First-principles data

Task: estimate the GGA-PBEsol result for KO₅SbZr [C2/c, no. 15].
Answer: bulk elastic modulus 70 GPa